Calculated properties

MACE-MPA-0 (machine-learned potential) predicts that Fe2SbAsS2 (space group P-1) (remark: without LO-TO splitting) has a highest phonon wavenumber at q = 0 (without LO–TO splitting) of 396 1/cm. LDA (VWN) gives Fe (space group Cmcm) (under +1.5% of biaxial strain in the (10-10) plane) (remark: doubtful) a density of states within about 0.4 eV of the Fermi energy of 1.394 states/eV per atom. WC predicts that Sn5Ba (space group P6/mmm) (remark: doubtful) has a density of states within about 0.4 eV of the Fermi energy of 0.438 states/eV per atom. HSE06@PBE gives the (010) surface of Ca2PbO4 (space group Pbam) (9.7 Å film) an IP of 6.19 eV. PBE+D4 predicts that ordered CdS0.5Te0.5 (space group R3m) has a calculated width of the largest electronic gap close to E_F of 0.205 eV and a calculated energy separation between the highest filled and lowest empty states of 0.036 eV. DFT (PBE) predicts that iodine substituting for sulfur (next to 1 Nb, 1 Ta and 1 W) in a sheet of W2NbTaS8 (1 in 24) (remark: doubtful) has a work function of 5.50 eV. BLYP predicts that HfTeHF (space group Pmmm) has a density of states within about 0.4 eV of the Fermi energy of 0.194 states/eV per atom. DFT (PBEsol) gives a neutral aluminum vacancy (site 1 of 4) in Al4GaInN6 (space group Cm) (24-atom cell) a calculated width of the largest electronic gap close to E_F of 1.261 eV and a calculated energy separation between the highest filled and lowest empty states of 0.000 eV.